compound  case  theory  remark  initial-state O 1s binding-energy shift (relative to its element's mean in the defect-free film) [eV]  initial-state O 1s binding-energy shift (relative to the same atom without the defect) [eV]
reduced-density amorphous InGaZnO4 (ρ = 5.53 g cm⁻³)  O atom (bonded to 4 In; 2.97 Å from the defect) at an O vacancy holding two H (charge +2; as one H on metal and a hydroxyl; the missing O was bonded to 2 In and 2 Zn; nearest metals In at 1.9 Å, In at 2.1 Å, Zn at 2.4 Å, Zn at 3.1 Å and Ga at 3.6 Å)  DFT (r2SCAN)  not checked against measurements; a learned potential made the glass; without the cell's charged background, about 0.2 eV higher per unit of positive charge; with the core hole its sign may differ  0.14  0.57